Computed values

| Crystal | Symmetry | Case | Theory | Result | experiment |
|---|---|---|---|---|---|
| hcp Mg | - | - | PBEsol | density 1.792 g/cm³; mean distance to the nearest neighbour 3.163 Å; lattice constant a 3.177 Å; lattice constant c 5.155 Å; mean distance from the Mg site to its 12 nearest neighbours 3.170 Å | density = 1.738 g/cm³ (at STP), a = 3.209, c = 5.213 Å (hcp, 293 K) |
| A15 V3Pt | - | - | r2SCAN | density 10.53 g/cm³; mean distance to the nearest neighbour 2.465 Å; lattice constant a 4.788 Å; mean distance from the Pt site to its 12 nearest neighbours 2.677 Å | a = 4.814 Å (A15) |
| Ga3AlSb4 | R3m | - | PBEsol | density 5.221 g/cm³; mean distance to the nearest neighbour 2.649 Å; lattice constant a 4.334 Å; lattice constant c 42.42 Å; mean distance from the Sb site to its 4 nearest neighbours 2.653 Å | - |
| rock salt ZnO | Fm-3m | - | PBEsol | density 6.963 g/cm³; mean distance to the nearest neighbour 2.133 Å; lattice constant a 4.266 Å; mean distance from the Zn site to its 6 nearest neighbours 2.133 Å | density = 6.91 g/cm³ (rock salt), a = 4.28 Å (NaCl type) |
| TaSi2C3 | P3m1 | - | r2SCAN | density 6.500 g/cm³; mean distance to the nearest neighbour 1.931 Å; lattice constant a 3.164 Å; lattice constant c 8.051 Å; mean distance from the Ta site to its 4 nearest neighbours 2.071 Å | - |
| Ta2AgAl5 | P4/mmm | - | r2SCAN | density 7.725 g/cm³; mean distance to the nearest neighbour 2.751 Å; lattice constant a 3.891 Å; lattice constant c 8.586 Å; mean distance from the Ag site to its 12 nearest neighbours 2.835 Å | - |
| Ag3Au | Fm-3m | - | PBEsol | density 12.83 g/cm³; mean distance to the nearest neighbour 2.797 Å; lattice constant a 6.459 Å; mean distance from the Ag site to its 8 nearest neighbours 2.797 Å | - |
| fcc Ir | - | +3% biaxial strain parallel to (001) | PBEsol | density 21.94 g/cm³; mean distance to the nearest neighbour 2.718 Å; shortest distance from Ir to its first shell of neighbours 2.718 Å; longest distance from Ir to its first shell of neighbours 2.790 Å; strain normal to the (001) plane -2.358 % | unstrained Ir (Fm-3m): density = 22.5 g/cm³ (given as specific gravity) |
| CsCl-type LuCd | Pm-3m | - | PBEsol | density 10.13 g/cm³; mean distance to the nearest neighbour 3.128 Å; lattice constant a 3.612 Å; mean distance from the Cd site to its 8 nearest neighbours 3.128 Å | a = 3.64 Å (CsCl type, 298 K) |
| TaMo3 | P4/mmm | - | PBEsol | density 12.27 g/cm³; mean distance to the nearest neighbour 2.731 Å; lattice constant a 3.163 Å; lattice constant c 6.341 Å; mean distance from the Ta site to its 8 nearest neighbours 2.762 Å | - |
| rock-salt ZnS | Fm-3m | - | PBEsol | density 5.113 g/cm³; mean distance to the nearest neighbour 2.510 Å; lattice constant a 5.021 Å; shortest distance from Zn to another atom 2.510 Å | ZnS (phase not stated): density = 4.1 g/cm³ |
| Mo2ZrCN2 | P3m1 | - | r2SCAN | density 8.211 g/cm³; mean distance to the nearest neighbour 2.171 Å; lattice constant a 3.111 Å; lattice constant c 7.798 Å; mean distance from the Mo site to its 6 nearest neighbours 2.195 Å | - |